Ti2P3 (No. 194), (10-10) face
functional: r2SCAN meta-GGA
work function: 4.79 eV

ordered CoSe0.5S1.5 (No. 19)
functional: r2SCAN meta-GGA
shear modulus: 60 GPa
Young's modulus: 151 GPa